DFT results

compound  symmetry  experiment  theory  result
full-Heusler Ni2NbGa  -  -  PBE  density 8.66 g/cm³; energy above competing phases 5 meV/atom; cohesive energy 5.13 eV/atom; states at Fermi level 0.58 per eV per atom
Te7SCl2  P1, no. 1  -  r2SCAN+D4  density 4.58 g/cm³; energy above competing phases 71 meV/atom
Sr2(SO4)F2  C2, no. 5  -  r²SCAN  density 3.86 g/cm³; energy above competing phases 68 meV/atom; cohesive energy 5.15 eV/atom
V2Cl5F  Fdd2, no. 43  -  r2SCAN+U  density 2.69 g/cm³; energy above competing phases 20 meV/atom
Ba2BiF  Cmcm, no. 63  -  r2SCAN+rVV10  density 6.02 g/cm³; energy above competing phases 6 meV/atom; cohesive energy 4.31 eV/atom
ScMgCo3Ni  R3m, no. 160  -  r²SCAN  density 6.31 g/cm³; cohesive energy 4.30 eV/atom; states at Fermi level 0.775 per eV per atom
Li2Fe3Mo3O8  C2/m, no. 12  -  r2SCAN+U  density 5.87 g/cm³; energy above competing phases 154 meV/atom
NaMoO2  R-3m, no. 166  -  PBE  density 5.93 g/cm³; energy above competing phases 191 meV/atom; cohesive energy 5.04 eV/atom; states at Fermi level 0.28 per eV per atom
Rb4Cr3O11  Cm  -  r²SCAN  density 3.53 g/cm³; energy above competing phases 19 meV/atom; cohesive energy 4.54 eV/atom
Hf2SnTeSe4  P3m1, no. 156  -  r2SCAN+rVV10  density 6.84 g/cm³; energy above competing phases 59 meV/atom; cohesive energy 4.94 eV/atom; states at Fermi level 0.13 per eV per atom
Ti4CrMn6Fe  R-3m, no. 166  -  r²SCAN  density 6.27 g/cm³; energy above competing phases 43 meV/atom; cohesive energy 3.95 eV/atom; states at Fermi level 0.60 per eV per atom
YTh2HO5  P3m1, no. 156  -  PBE  density 8.29 g/cm³; energy above competing phases 12 meV/atom; cohesive energy 7.18 eV/atom
Ag2VO2(PO4)  C2/m, no. 12  -  r²SCAN  density 5.36 g/cm³; energy above competing phases -13 meV/atom; cohesive energy 4.90 eV/atom
VF4  Fdd2  VF4 (P21/m): density 3.15 g/cm³  r2SCAN+U+rVV10  density 3.54 g/cm³; energy above competing phases 40 meV/atom
K2PdBr2Cl2  Cmmm, no. 65  -  r2SCAN+rVV10  density 3.30 g/cm³; energy above competing phases -2 meV/atom; cohesive energy 3.19 eV/atom
Cs2Ni2O3  I4/mmm  -  r²SCAN  density 3.57 g/cm³; energy above competing phases 224 meV/atom; cohesive energy 3.78 eV/atom
Nb2OsB2  P4/mnc, no. 128  -  PBE  density 10.97 g/cm³; energy above competing phases 21 meV/atom; cohesive energy 7.60 eV/atom; states at Fermi level 0.50 per eV per atom
Ho3W2B10  C2/m, no. 12  -  PBE  density 10.47 g/cm³; energy above competing phases 104 meV/atom; states at Fermi level 0.20 per eV per atom
BiB3O6  C2, no. 5  density 5.033 g/cm³ (α, single crystal)  r2SCAN+rVV10  density 5.19 g/cm³; energy above competing phases 37 meV/atom; cohesive energy 6.19 eV/atom
La2VMoO6  P21/c, no. 14  -  r2SCAN+U  density 6.74 g/cm³; energy above competing phases 8 meV/atom
Ca2NCl  R-3m, no. 166  -  r²SCAN  density 2.84 g/cm³; energy above competing phases -135 meV/atom; cohesive energy 4.39 eV/atom
TlFeCl4  Pmn21, no. 31  -  PBE  density 3.19 g/cm³; cohesive energy 3.06 eV/atom
U2O5  Cmmm  U2O5 (orthorhombic, Pnma): density 8.35 g/cm³ (single crystal, X-ray density, X-ray diffraction)  r2SCAN+rVV10  density 7.38 g/cm³; energy above competing phases 71 meV/atom; cohesive energy 7.20 eV/atom
YReB4  Pbam  -  r²SCAN  density 8.51 g/cm³; energy above competing phases -17 meV/atom; cohesive energy 6.71 eV/atom; states at Fermi level 0.26 per eV per atom
LuTaN2  Fm-3m, no. 225  -  r²SCAN  density 14.29 g/cm³; energy above competing phases 1157 meV/atom; cohesive energy 6.03 eV/atom
MnFeO4  Cmmm, no. 65  -  r²SCAN  density 5.40 g/cm³; energy above competing phases 17 meV/atom; cohesive energy 4.90 eV/atom; states at Fermi level 0.11 per eV per atom
RbBePO4  Pna21, no. 33  -  r²SCAN  density 3.39 g/cm³; energy above competing phases -89 meV/atom; cohesive energy 5.45 eV/atom
NiTeO4  P21212, no. 18  -  r2SCAN+U  density 6.44 g/cm³
LaAu4Si2  Cmmm  -  r²SCAN  density 12.21 g/cm³; energy above competing phases -37 meV/atom; cohesive energy 4.38 eV/atom; states at Fermi level 0.31 per eV per atom
Co3InSe4  C2, no. 5  -  r²SCAN  density 5.53 g/cm³; energy above competing phases 45 meV/atom; cohesive energy 3.70 eV/atom
PuCuSn  Pnma  -  r²SCAN  density 10.63 g/cm³; energy above competing phases -26 meV/atom; cohesive energy 3.89 eV/atom; states at Fermi level 0.48 per eV per atom
YOI  P4/nmm, no. 129  -  r2SCAN+D4  density 5.36 g/cm³; energy above competing phases -113 meV/atom